formula & symmetry & method & result \\
\hline
Pb2Cu3O2(NO3)2(SeO3)2 & Cmc21 & r2SCAN+rVV10 & rms displacement along one axis at 298 K (Pb) 0.109 Å; rms displacement along one axis at 298 K (Cu) 0.102 Å; rms displacement along one axis at 298 K (N) 0.134 Å; rms displacement along one axis at 298 K (Se) 0.099 Å; rms displacement along one axis at 298 K (O) 0.148 Å \\
FeScO$_3$ & P6$_3$/mmc & r2SCAN+U and HSE06 & electronic permittivity 4.68; ionic permittivity 19.8; refractive index 2.16; birefringence 0.027; reflectance below the gap 0.135; electronic polarisability 7.42 Å³ per formula unit \\